Relaxed structures from a DFT study of interstitial O near the interface of amorphous Al2O3 on amorphous InGaZn4O7

They can include metastable forms and reference structures, such as a clean host or a free molecule. Learned potentials proposed many of the starting structures, and made any amorphous part.

A periodic cell (Al52Ga11In11O156Zn44), relaxed in r2SCAN:
274
Lattice="11 0 0 0 11 0 0 0 25.5228" pbc="T T T"
O 2.177 0.333 0.002
Al 3.62 1.362 0.057
Zn 3.567 4.407 0.051
Zn 0.547 1.33 0.213
O 5.524 3.912 0.178
O 8.553 7.75 0.179
Al 10.68 4.581 0.359
Zn 2.237 6.983 0.401
Zn 10.51 7.908 0.44
Zn 5.083 8.642 0.392
Ga 6.646 0.506 0.519
O 7 9.736 0.595
In 7.552 5.811 0.668
O 3.206 8.851 0.806
Zn 8.619 2.312 1.438
O 2.986 5.602 1.45
O 6.009 7.195 1.435
O 3.95 1.885 1.714
O 10.418 1.554 1.843
O 6.872 1.373 2.128
O 7.754 3.988 2.077
O 10.845 4.471 2.15
O 0.869 7.6 2.084
In 7.742 8.446 2.128
In 5.694 3.196 2.281
Zn 4.459 6.515 2.387
Zn 1.347 5.698 2.59
O 8.71 6.605 2.58
Zn 2.35 8.895 2.648
Zn 10.72 10.891 2.812
O 9.531 9.363 2.956
O 1.667 10.679 3.035
Ga 3.04 0.948 3.051
Zn 0.334 2.774 3.168
O 4.873 4.877 3.333
Zn 10.47 7.67 3.52
In 8.946 4.818 3.649
O 3.787 7.896 3.624
O 6.939 9.565 3.663
Zn 6.314 0.598 3.835
O 2.157 2.431 3.807
O 4.406 10.97 3.793
O 5.454 2.497 4.396
Zn 5.237 8.962 4.441
O 1.944 5.445 4.45
Ga 8.644 10.001 4.609
O 10.199 3.354 4.71
In 3.43 3.838 4.671
O 10.277 0.15 4.799
Zn 5.728 5.768 4.844
O 0.921 8.349 4.822
O 9.958 6.284 5.061
Zn 2.6 7.278 5.076
O 7.655 0.424 5.347
O 7.555 5.019 5.272
Zn 1.009 10.297 5.256
O 6.355 7.393 5.585
Zn 4.319 0.586 5.655
In 0.38 4.805 5.763
O 8.926 8.623 5.801
Zn 9.436 1.579 5.889
Ga 8.126 6.851 5.934
O 2.469 0.276 6.138
O 4.648 4.665 6.099
In 6.455 3.247 6.169
O 4.995 9.766 6.201
In 10.759 7.92 6.594
O 1.857 3.584 6.669
O 3.288 7.687 6.823
Zn 6.618 10.79 6.889
O 5.409 1.464 7.041
Zn 1.543 1.658 6.996
O 8.206 2.469 7.11
Zn 5.384 8.152 7.248
O 0.831 9.503 7.35
Zn 2.928 9.606 7.313
O 0.591 6.147 7.444
O 10.726 1.497 7.553
O 8.75 6.878 7.75
Zn 4.699 5.116 7.982
O 6.263 4.029 8.201
Zn 2.372 6.768 8.213
O 6.716 9.571 8.375
Zn 9.709 2.861 8.508
Ga 1.991 3.825 8.534
O 5.617 6.749 8.546
Zn 0.071 10.818 8.533
Zn 4.237 1.176 8.565
Zn 6.982 2.321 8.754
O 2.579 2.11 8.906
Zn 7.314 5.589 8.882
O 3.874 10.284 8.894
Zn 10.257 5.698 8.951
O 3.149 5.093 9.148
In 8.29 8.489 9.163
O 8.817 4.438 9.337
O 0.419 3.982 9.435
O 9.552 10.082 9.566
O 5.693 1.363 9.913
O 2.401 7.669 9.852
O 8.558 1.994 10.008
Zn 5.699 10.239 10.053
O 1.158 10.913 10.145
O 10.474 7.071 10.298
O 7.537 7.031 10.448
Zn 5.511 7.296 10.385
In 2.84 9.572 10.621
Ga 8.636 0.317 10.725
In 2.071 1.647 10.947
Ga 8.431 3.592 11.093
Ga 1.129 7.207 11.067
Zn 3.503 5.078 11.213
O 7.295 10.21 11.197
O 6.621 3.884 11.292
O 4.782 8.864 11.253
Zn 10.809 9.89 11.305
Ga 5.469 2.407 11.416
Zn 0.405 4.383 11.396
O 3.756 3.144 11.604
Zn 9.032 6.944 11.739
O 3.296 0.234 11.82
O 9.581 4.836 11.863
O 4.95 6.154 11.929
O 9.886 0.401 12.044
O 1.231 8.776 12.015
O 1.732 5.723 12.053
O 0.746 2.649 12.183
Zn 6.573 5.386 12.632
O 9.449 8.696 12.591
O 5.646 1.172 12.878
O 8.428 2.444 12.857
Zn 7.732 9.522 12.939
Zn 4.73 7.857 12.983
Ga 10.19 1.919 13.08
Al 4.051 0.437 13.357
O 8.085 6.354 13.548
Zn 0.045 8.599 13.652
Zn 4.065 3.244 13.762
Zn 9.619 5.223 13.807
O 5.962 3.265 13.925
O 3.014 7.513 13.879
Ga 7.132 1.769 14.014
Al 1.97 6.074 14.03
O 6.418 8.415 14.087
Zn 1.522 2.627 14.217
O 2.671 4.435 14.245
O 0.194 6.683 14.186
O 3.186 1.604 14.275
O 4.226 9.938 14.344
O 0.162 1.185 14.4
O 10.525 3.706 14.405
O 6.427 4.542 14.425
O 7.255 10.786 14.56
O 1.246 9.6 14.849
Al 7.612 7.34 14.966
Al 2.861 8.883 14.965
Al 5.805 9.825 15.238
Al 0.366 10.968 15.568
O 7.844 1.88 15.812
O 9.097 7.814 15.851
O 4.308 5.776 16.02
O 1.765 6.02 15.964
Al 0.135 6.752 16.019
O 9.713 10.398 15.997
Al 8.159 0.188 16.072
Al 10.762 3.808 16.122
Al 2.981 4.465 16.134
Al 5.855 4.857 16.141
O 4.603 3.348 16.162
O 6.802 6.456 16.233
O 1.496 3.26 16.258
O 5.355 0.216 16.521
O 10.089 5.441 16.588
O 3.188 8.422 16.621
O 6.414 8.972 16.679
Al 9.739 8.952 17.017
O 0.906 0.548 17.055
Al 4.842 1.855 17.059
O 7.37 4.217 17.055
O 0.34 8.198 17.095
O 9.856 2.918 17.273
Al 3.505 6.522 17.436
Al 1.618 2.01 17.531
Al 7.958 2.582 17.52
Al 8.568 5.391 17.58
O 7.732 0.001 17.787
Al 6.428 7.496 17.788
O 3.297 1.555 17.914
O 3.041 4.76 17.932
Al 1.921 8.669 17.856
Al 6.063 10.286 17.98
O 6.162 2.343 18.201
O 5.045 6.552 18.433
O 7.795 6.645 18.58
O 2.433 7.224 18.661
O 9.486 9.442 18.703
O 2.216 10.066 18.849
O 1.1 2.943 18.938
O 8.78 1.921 19.101
Al 10.196 3.092 19.119
O 9.188 4.61 19.133
O 5.94 8.84 19.054
Al 3.326 0.383 19.25
O 5.082 0.153 19.333
Al 8.937 0.159 19.27
Al 2.501 4.196 19.483
Al 5.745 3.109 19.716
O 3.941 3.118 20.101
O 6.459 4.705 20.07
O 1.136 5.306 20.087
Al 5.196 5.944 20.086
Al 10.01 8.521 20.098
Al 8.181 5.65 20.176
O 0.736 8.429 20.169
O 10.675 0.269 20.281
Al 2.025 6.973 20.359
Al 1.189 10.165 20.436
O 9.341 7.013 20.498
Al 5.03 8.663 20.573
O 7.754 10.815 20.585
O 3.574 5.596 20.65
O 2.451 0.448 20.801
Al 6.101 0.359 20.866
O 10.531 3.04 20.959
O 3.307 8.356 21.001
O 5.906 2.083 21.151
O 5.858 7.18 21.19
Al 0.57 4.371 21.439
Al 10.743 1.441 21.69
O 9.531 9.208 21.678
O 5.301 9.999 21.672
Al 4.255 2.644 21.848
O 8.366 5.564 22.05
O 2.189 3.769 22.058
O 1.832 6.653 22.162
Al 9.031 7.307 22.22
Al 8.399 10.493 22.256
O 0.958 10.084 22.378
O 9.234 1.138 22.546
Al 3.287 5.346 22.52
Al 2.355 0.333 22.596
O 3.967 1.161 22.782
O 4.714 4.094 22.82
Al 2.975 8.083 22.772
O 6.836 0.333 23.025
O 1.068 1.627 22.955
O 10.786 4.822 22.981
O 7.629 7.962 23.014
Al 5.973 7.234 23.089
O 4.213 6.839 23.172
O 10.438 7.505 23.305
O 7.55 3.388 23.407
Al 8.956 4.586 23.354
Al 10.617 9.326 23.392
Al 5.071 10.579 23.401
O 3.26 9.859 23.509
Al 7.898 1.671 23.57
Al 0.823 6.364 23.68
Al 1.648 3.271 23.789
O 8.963 9.959 23.925
Al 6.038 4.23 24.004
O 2.279 5.099 24.103
O 5.751 8.877 24.11
O 6.536 5.893 24.211
O 1.942 7.875 24.252
Al 7.695 8.898 24.572
O 3.032 2.749 24.766
Al 2.123 9.581 25.034
O 5.047 0.424 25.102
O 0.399 3.163 25.124
O 9.07 4.731 25.139
O 0.298 9.553 25.107
O 8.019 1.488 25.296
O 0.338 6.147 25.443

A periodic cell (Al52Ga11In11O156Zn44), relaxed in r2SCAN:
274
Lattice="11 0 0 0 11 0 0 0 25.5228" pbc="T T T"
Al 3.596 1.354 0.051
Zn 3.542 4.392 0.05
Zn 0.525 1.323 0.193
O 5.494 3.888 0.182
O 8.536 7.748 0.176
Al 10.651 4.578 0.357
Zn 2.228 6.96 0.383
Zn 10.491 7.9 0.45
Zn 5.067 8.638 0.398
Ga 6.63 0.5 0.514
O 6.985 9.73 0.595
In 7.535 5.811 0.67
O 3.187 8.837 0.803
Zn 8.614 2.302 1.434
O 2.979 5.594 1.449
O 5.998 7.194 1.44
O 3.938 1.875 1.71
O 10.417 1.549 1.843
O 6.864 1.367 2.125
O 7.746 3.974 2.075
O 10.835 4.465 2.148
O 0.868 7.591 2.088
In 7.741 8.443 2.122
In 5.683 3.183 2.277
Zn 4.454 6.503 2.384
Zn 1.342 5.691 2.584
O 8.694 6.596 2.566
Zn 2.354 8.881 2.644
Zn 10.738 10.882 2.793
O 9.544 9.357 2.945
O 1.682 10.67 3.045
Ga 3.055 0.94 3.06
Zn 0.348 2.765 3.16
O 4.878 4.866 3.332
Zn 10.487 7.675 3.522
In 8.962 4.808 3.625
O 3.801 7.893 3.622
O 6.959 9.56 3.665
Zn 6.337 0.579 3.823
O 2.166 2.422 3.82
O 4.426 10.955 3.787
O 5.439 2.477 4.41
O 1.958 5.452 4.441
Zn 5.246 8.965 4.435
Ga 8.673 10.005 4.596
O 10.224 3.361 4.705
In 3.437 3.841 4.678
O 10.312 0.149 4.784
Zn 5.746 5.77 4.829
O 0.948 8.364 4.82
O 9.97 6.297 5.03
Zn 2.619 7.28 5.076
O 7.573 5.015 5.248
Zn 1.061 10.318 5.233
O 7.685 0.426 5.33
Zn 4.383 0.607 5.648
O 6.385 7.393 5.566
In 0.392 4.824 5.751
O 8.955 8.64 5.801
Zn 9.477 1.585 5.853
Ga 8.162 6.856 5.887
O 2.53 0.285 6.126
In 6.486 3.256 6.147
O 4.677 4.665 6.097
O 5.04 9.774 6.204
In 10.797 7.959 6.589
O 1.882 3.61 6.655
O 3.323 7.704 6.812
Zn 1.6 1.682 6.949
Zn 6.675 10.771 6.88
O 5.489 1.459 7.057
O 8.255 2.486 7.064
Zn 5.409 8.146 7.234
Zn 2.972 9.623 7.319
O 0.63 6.181 7.415
O 0.88 9.529 7.358
O 10.792 1.498 7.523
O 8.775 6.862 7.701
Zn 4.731 5.107 7.982
O 6.303 4.023 8.197
Zn 2.414 6.796 8.213
Zn 9.767 2.864 8.436
O 6.767 9.581 8.389
Ga 2.023 3.842 8.522
O 5.643 6.749 8.532
Zn 4.303 1.164 8.56
Zn 0.169 10.861 8.556
Zn 7.02 2.291 8.701
Zn 7.351 5.618 8.789
O 2.652 2.134 8.867
Zn 10.336 5.745 8.948
O 3.911 10.289 8.913
O 3.175 5.115 9.134
In 8.348 8.456 9.1
O 8.879 4.472 9.222
O 0.455 4.019 9.424
O 9.571 10.087 9.503
O 5.749 1.379 9.93
O 8.626 1.993 9.922
O 2.43 7.688 9.856
Zn 5.718 10.198 10.064
O 10.499 7.189 10.232
O 1.237 10.947 10.194
O 7.588 7.024 10.395
Zn 5.583 7.247 10.406
Ga 8.611 0.307 10.639
In 2.895 9.579 10.672
In 2.278 1.667 10.922
Ga 8.523 3.708 10.922
Ga 1.149 7.215 11.059
Zn 3.507 5.127 11.205
O 4.81 8.809 11.244
Zn 10.79 9.738 11.15
O 6.729 3.868 11.339
O 7.256 10.31 11.263
Ga 5.533 2.455 11.391
Zn 0.441 4.389 11.416
O 3.834 3.204 11.574
Zn 9.019 6.933 11.749
O 3.575 0.293 11.783
O 9.63 4.966 11.783
O 4.994 6.114 11.943
O 9.87 0.214 11.973
O 1.741 5.741 12.05
O 1.24 8.795 11.999
O 0.847 2.614 12.077
O 8.79 2.485 12.489
O 9.397 8.641 12.601
Ga 10.44 1.661 12.833
Zn 6.53 5.255 12.767
Zn 4.737 7.807 12.991
Zn 7.745 9.595 13.005
O 5.678 1.604 13.154
Al 4.105 0.575 13.418
O 8.337 3.27 13.618
O 8.002 6.242 13.62
Zn 0.019 8.662 13.639
Zn 4.185 3.382 13.807
Zn 9.513 5.083 13.782
O 3.014 7.565 13.89
Al 1.966 6.122 14.094
O 6.334 8.351 14.084
O 3.129 1.757 14.161
Zn 1.5 2.811 14.208
O 5.983 4.146 14.342
O 2.724 4.511 14.274
O 0.268 6.836 14.253
O 4.206 10.042 14.34
Ga 6.854 2.458 14.375
O 10.899 4.071 14.448
O 0.072 1.36 14.452
O 7.213 10.646 14.617
O 1.231 9.748 14.758
Al 2.825 8.979 14.926
Al 7.55 7.333 14.967
Al 5.761 9.782 15.243
Al 0.333 0.062 15.547
O 7.643 1.861 15.924
O 8.966 7.912 15.862
Al 8.075 0.175 16.037
Al 0.168 6.786 16.044
O 9.693 10.489 15.992
Al 5.82 4.825 16.071
O 4.297 5.742 16.051
O 1.79 6.033 16.058
O 4.575 3.261 16.203
Al 10.834 3.927 16.171
Al 2.991 4.425 16.175
O 6.78 6.408 16.232
O 1.531 3.268 16.317
O 5.308 0.204 16.567
O 3.125 8.488 16.579
O 10.074 5.532 16.651
O 6.228 8.899 16.702
O 0.923 0.558 17.043
O 7.353 4.2 16.95
O 0.309 8.273 17.046
Al 9.699 9.016 16.984
Al 4.836 1.816 17.163
O 9.843 2.975 17.216
Al 3.426 6.505 17.428
Al 8.498 5.42 17.538
Al 1.617 2.01 17.563
Al 7.945 2.62 17.563
Al 6.355 7.47 17.799
Al 1.889 8.71 17.825
O 7.696 10.906 17.769
O 3.277 1.553 17.989
O 3.045 4.741 17.974
Al 6.015 10.235 17.983
O 6.167 2.366 18.271
O 4.96 6.579 18.456
O 7.716 6.619 18.592
O 2.363 7.248 18.64
O 9.492 9.436 18.701
O 2.167 10.066 18.877
O 8.809 1.876 19.036
O 1.065 2.942 18.958
Al 10.178 3.095 19.095
O 9.081 4.561 19.097
O 5.945 8.827 19.104
Al 8.904 0.121 19.245
O 5.054 0.14 19.343
Al 3.295 0.357 19.291
Al 2.48 4.197 19.523
Al 5.702 3.115 19.771
O 3.906 3.108 20.149
O 6.405 4.71 20.091
O 1.091 5.311 20.084
Al 5.144 5.95 20.091
Al 9.981 8.498 20.09
Al 8.129 5.633 20.166
O 0.701 8.417 20.208
O 10.653 0.261 20.302
Al 1.98 6.983 20.35
O 9.311 6.984 20.481
Al 1.149 10.154 20.463
Al 5.008 8.652 20.592
O 7.734 10.829 20.584
O 3.526 5.586 20.657
O 2.426 0.426 20.837
Al 6.075 0.347 20.862
O 10.476 3.05 20.951
O 3.28 8.346 21.004
O 5.874 2.066 21.187
O 5.817 7.164 21.213
Al 0.521 4.378 21.437
Al 10.707 1.451 21.683
O 9.484 9.185 21.666
O 5.274 9.997 21.682
Al 4.226 2.623 21.884
O 8.328 5.553 22.044
O 2.136 3.774 22.061
O 1.798 6.647 22.163
Al 8.995 7.299 22.207
Al 8.381 10.493 22.25
O 0.926 10.066 22.406
O 9.205 1.14 22.548
Al 3.244 5.341 22.526
Al 2.317 0.32 22.625
O 3.928 1.15 22.822
O 4.672 4.084 22.84
Al 2.941 8.074 22.773
O 6.816 0.317 23.041
O 1.029 1.623 22.958
O 10.746 4.82 22.985
O 7.599 7.941 23.022
Al 5.94 7.221 23.101
O 4.175 6.829 23.187
O 10.401 7.495 23.302
O 7.516 3.381 23.412
Al 8.918 4.584 23.354
Al 10.588 9.31 23.405
Al 5.047 10.566 23.41
O 3.236 9.841 23.517
Al 7.87 1.665 23.572
Al 0.784 6.36 23.679
Al 1.606 3.27 23.788
O 8.942 9.95 23.919
Al 6.007 4.219 24.013
O 2.243 5.094 24.111
O 5.727 8.867 24.116
O 6.503 5.881 24.225
O 1.904 7.867 24.253
Al 7.673 8.89 24.567
O 2.983 2.742 24.777
Al 2.097 9.566 25.037
O 5.026 0.412 25.111
O 0.357 3.157 25.121
O 9.041 4.729 25.14
O 0.27 9.543 25.123
O 8.006 1.482 25.297
O 0.311 6.143 25.448
O 2.154 0.321 25.516

A periodic cell (Al52Ga11In11O156Zn44), relaxed in r2SCAN:
274
Lattice="11 0 0 0 11 0 0 0 25.5228" pbc="T T T"
Zn 3.565 4.402 0.048
Al 3.619 1.359 0.056
Zn 0.547 1.328 0.204
O 5.519 3.904 0.179
O 8.554 7.752 0.176
Al 10.679 4.579 0.353
Zn 2.24 6.977 0.391
Zn 10.511 7.906 0.434
Zn 5.085 8.642 0.388
Ga 6.646 0.505 0.518
O 7.001 9.734 0.59
In 7.553 5.813 0.668
O 3.207 8.849 0.8
Zn 8.62 2.307 1.438
O 2.986 5.6 1.445
O 6.008 7.196 1.436
O 3.949 1.876 1.715
O 10.421 1.55 1.839
O 6.873 1.367 2.13
O 7.751 3.983 2.071
O 10.846 4.467 2.144
O 0.873 7.597 2.082
In 7.746 8.446 2.123
In 5.692 3.189 2.28
Zn 4.459 6.512 2.383
Zn 1.349 5.694 2.584
O 8.705 6.599 2.571
Zn 2.353 8.894 2.637
Zn 10.721 10.886 2.806
O 9.537 9.354 2.959
O 1.67 10.674 3.039
Ga 3.046 0.944 3.058
Zn 0.335 2.769 3.164
O 4.861 4.867 3.326
Zn 10.474 7.663 3.512
In 8.944 4.81 3.639
O 3.788 7.897 3.619
O 6.949 9.571 3.656
Zn 6.319 0.604 3.845
O 2.156 2.425 3.812
O 4.409 10.968 3.806
O 5.465 2.493 4.395
O 1.94 5.449 4.447
Zn 5.247 8.96 4.424
Ga 8.648 9.995 4.611
O 10.195 3.353 4.702
In 3.421 3.837 4.674
O 10.28 0.146 4.794
Zn 5.729 5.752 4.827
O 0.915 8.35 4.823
O 9.949 6.289 5.048
Zn 2.597 7.284 5.066
Zn 1.016 10.298 5.239
O 7.555 5.007 5.265
O 7.666 0.419 5.354
O 6.354 7.381 5.553
Zn 4.326 0.554 5.679
In 0.37 4.81 5.755
O 8.91 8.623 5.821
Zn 9.435 1.576 5.882
Ga 8.12 6.838 5.918
O 2.469 0.258 6.144
O 4.652 4.656 6.096
In 6.455 3.242 6.167
O 5.046 9.758 6.195
In 10.753 7.921 6.587
O 1.835 3.591 6.662
O 3.273 7.709 6.815
Zn 6.647 10.771 6.902
Zn 1.549 1.658 6.992
O 5.431 1.452 7.051
O 8.209 2.473 7.105
Zn 5.348 8.133 7.208
O 0.575 6.149 7.442
O 0.807 9.5 7.366
Zn 2.876 9.607 7.355
O 10.726 1.491 7.548
O 8.736 6.832 7.736
Zn 4.695 5.101 7.983
O 6.254 4.011 8.216
Zn 2.358 6.778 8.205
O 6.74 9.601 8.429
Zn 9.716 2.856 8.498
Ga 1.97 3.834 8.533
O 5.635 6.748 8.499
Zn 0.065 10.829 8.545
Zn 4.238 1.178 8.562
Zn 6.976 2.286 8.736
O 2.567 2.109 8.848
Zn 7.314 5.568 8.877
O 3.87 10.291 8.89
Zn 10.273 5.679 8.973
O 3.128 5.115 9.109
In 8.281 8.418 9.127
O 8.815 4.418 9.336
O 0.421 3.99 9.476
O 9.523 10.029 9.554
O 2.397 7.697 9.837
O 5.677 1.382 9.938
O 8.572 1.955 9.979
Zn 5.71 10.263 10.07
O 1.18 10.921 10.143
O 10.477 7.046 10.331
Zn 5.481 7.324 10.318
O 7.527 7.008 10.463
In 2.856 9.6 10.644
Ga 8.625 0.283 10.717
In 2.111 1.671 10.914
Ga 8.415 3.543 11.059
Ga 1.152 7.199 11.071
Zn 3.444 5.077 11.206
O 4.795 8.885 11.227
Zn 10.794 9.725 11.174
O 6.616 3.862 11.338
O 7.208 10.382 11.335
Ga 5.385 2.472 11.387
O 3.681 3.165 11.467
Zn 0.336 4.405 11.487
O 3.422 0.305 11.803
O 4.874 6.204 11.832
Zn 9.038 6.856 11.813
O 9.49 4.792 11.907
O 9.934 0.22 11.985
O 1.26 8.784 11.999
O 0.718 2.616 12.132
O 1.714 5.721 12.065
Zn 6.487 5.466 12.52
O 9.43 8.63 12.594
O 8.541 2.299 12.781
Ga 10.273 1.704 12.945
Zn 4.745 7.889 12.952
Zn 7.764 9.524 12.956
O 5.546 1.63 13.144
Al 4.004 0.56 13.413
O 7.954 6.3 13.55
Zn 0.051 8.666 13.645
Zn 9.049 4.713 13.859
O 3.072 7.551 13.888
Al 2 6.117 14.038
Ga 7.233 1.855 14.06
Zn 4.272 3.252 14.066
O 6.399 8.455 14.07
Zn 1.468 2.799 14.156
O 7.169 3.77 14.21
O 2.729 4.471 14.239
O 5.901 4.523 14.243
O 0.334 6.85 14.227
O 3.083 1.706 14.271
O 4.225 10.036 14.336
O 10.627 3.938 14.445
O 0.116 1.303 14.453
O 7.244 10.832 14.55
O 1.282 9.719 14.795
Al 7.574 7.355 14.946
Al 2.866 8.944 14.942
Al 5.795 9.861 15.226
Al 0.379 0.038 15.566
O 9.015 7.88 15.84
O 7.911 1.852 15.865
O 4.304 5.744 16.043
O 1.8 6.01 16.022
Al 0.188 6.784 15.995
O 9.736 10.42 15.983
Al 8.162 0.159 16.085
O 4.672 3.286 16.114
Al 2.945 4.489 16.146
Al 5.866 4.883 16.104
Al 10.818 3.935 16.157
O 6.755 6.476 16.205
O 1.515 3.294 16.279
O 5.369 0.235 16.529
O 3.182 8.455 16.595
O 10.124 5.545 16.668
O 6.345 8.971 16.666
O 7.396 4.252 16.992
O 0.353 8.242 17.05
Al 9.742 8.965 16.993
O 0.906 0.581 17.073
Al 4.878 1.847 17.108
O 9.881 3.028 17.273
Al 3.491 6.514 17.439
Al 1.633 2.036 17.534
Al 8.007 2.629 17.506
Al 8.597 5.403 17.603
Al 6.412 7.498 17.772
Al 1.926 8.689 17.832
O 7.733 10.933 17.791
O 3.312 1.572 17.924
O 3.082 4.732 17.953
Al 6.056 10.269 17.974
O 6.202 2.381 18.213
O 5.027 6.573 18.437
O 7.774 6.642 18.574
O 2.416 7.235 18.646
O 9.519 9.436 18.695
O 2.218 10.07 18.85
O 8.83 1.895 19.039
O 1.115 2.946 18.956
Al 10.213 3.103 19.117
O 5.946 8.841 19.062
O 9.149 4.593 19.16
Al 8.949 0.14 19.253
O 5.089 0.168 19.32
Al 3.326 0.388 19.252
Al 2.514 4.194 19.507
Al 5.756 3.117 19.733
O 3.954 3.109 20.12
O 6.448 4.717 20.08
O 1.13 5.312 20.08
Al 5.185 5.953 20.081
Al 10.014 8.515 20.095
Al 8.155 5.658 20.185
O 0.738 8.425 20.182
O 10.683 0.264 20.29
Al 2.015 6.98 20.35
Al 1.192 10.163 20.438
O 9.33 7.012 20.493
O 3.567 5.589 20.646
Al 5.034 8.661 20.573
O 7.769 10.825 20.581
O 2.459 0.442 20.806
Al 6.112 0.356 20.85
O 10.525 3.043 20.959
O 3.311 8.352 20.996
O 5.927 2.079 21.158
O 5.857 7.178 21.192
Al 0.561 4.38 21.435
Al 10.746 1.443 21.686
O 9.531 9.204 21.674
O 5.306 10.005 21.662
Al 4.279 2.633 21.857
O 2.177 3.778 22.052
O 8.355 5.571 22.056
O 1.831 6.652 22.157
Al 9.029 7.312 22.218
Al 8.408 10.497 22.253
O 0.964 10.079 22.384
O 9.239 1.142 22.549
Al 3.281 5.343 22.517
Al 2.358 0.33 22.598
O 3.974 1.156 22.788
O 4.713 4.09 22.824
Al 2.974 8.08 22.767
O 6.843 0.326 23.03
O 1.073 1.625 22.951
O 10.778 4.829 22.977
O 7.627 7.962 23.015
Al 5.972 7.232 23.09
O 4.211 6.834 23.169
O 10.437 7.505 23.304
O 7.548 3.388 23.408
Al 8.951 4.59 23.353
Al 10.621 9.325 23.391
Al 5.076 10.578 23.397
O 3.265 9.855 23.506
Al 7.9 1.671 23.571
Al 0.82 6.363 23.676
Al 1.647 3.269 23.783
O 8.969 9.958 23.922
Al 6.036 4.228 24.008
O 2.277 5.097 24.102
O 5.749 8.876 24.106
O 6.531 5.892 24.217
O 1.941 7.873 24.247
Al 7.698 8.9 24.568
O 3.028 2.745 24.766
Al 2.125 9.578 25.028
O 5.048 0.421 25.102
O 0.395 3.161 25.116
O 9.069 4.732 25.138
O 0.3 9.55 25.108
O 8.02 1.487 25.297
O 0.339 6.146 25.44
O 2.177 0.33 25.519
